Simulation summary

| Formula | Case | Functional | Remark | Gibbs energy change ΔG for forming the prereaction complex from the separated reactants at 25 °C [kJ mol⁻¹] | Gibbs free energy change at 25 °C from the separated reactants to transition state 1 (Si-O bond-forming step) [kJ mol⁻¹] | Relative Gibbs energy of intermediate 1 (adduct, 25 °C, separated reactants = 0) [kJ mol⁻¹] | ΔG‡(TS2) with respect to the separated reactants for Si–O bond formation at 25 °C [kJ mol⁻¹] | Gibbs free energy of the second intermediate (adduct) relative to the separated reactants at 25 °C [kJ mol⁻¹] | Gibbs energy of the third transition state relative to the separated reactants (Si-O forms, Si-Si breaks, O-O breaks and 3 H transfers, 25 °C) [kJ/mol] |
|---|---|---|---|---|---|---|---|---|---|
| Si-Si bond oxidation of SiF3-SiF3 (silicon cluster model) by HO2⁻ in aqueous solution | stepwise oxidation mechanism, 3 additional explicit waters, etchant concentration 1 mol/L | ωB97M-V/SMD//B3LYP-D4 | this method missed its lab check | 14.8 | 16.5 | -107.0 | -97.4 | -106.4 | -74.6 |